DFT results

| Formula | Space group | measured | Method | E<sub>f</sub> [eV/atom] |
|---|---|---|---|---|
| Ti<sub>8</sub>Sb<sub>6</sub>Se<sub>9</sub>S<sub>16</sub> | P1 | - | r2SCAN+rVV10 | -1.0 |
| rutile TiO2 | P42/mnm | formation enthalpy -912 kJ/mol (rutile, 298 K) | r2SCANh | -3.4 |
| Gd<sub>3</sub>NTe<sub>3</sub> | Cmce | - | r2SCAN+rVV10 | -1.7 |
| PdGa<sub>5</sub>Al<sub>3</sub>O<sub>14</sub> | Cm | - | DFT-r2SCAN | -2.3 |